Simulation summary

- Cs2LiAlCl6 (Fm-3m): PBEsol mean electron effective mass 0.50 m_e
- K₃NaCu₂As₂ (Pm, no. 6): r2SCAN+D3(BJ) mean electron effective mass 0.34 m_e
- SrCdAsI (R-3m, no. 166): LDA (VWN) mean electron effective mass 0.11 m_e
- Al₃NP₂ (Imm2, no. 44): HLE17 mean electron effective mass 0.46 m_e